r²SCAN ΔSCF run on antiferrodistortive strontium titanate, titanium-site gold, charge -1, atom: Au with 6 O at 1.99 to 2.34 Å, part of the defect (remark: such values missed their lab check, which had only other elements; the frozen core may make Au's shifts too large) finished: ΔEB(Au 4f) relative to Au_Ti (q = -3) = 1.82 eV, Au 4f initial-state CLS vs. Au_Ti (q = -3) = 2.36 eV, final-state screening term in ΔEB(Au 4f) relative to Au_Ti(q = -3) = -0.54 eV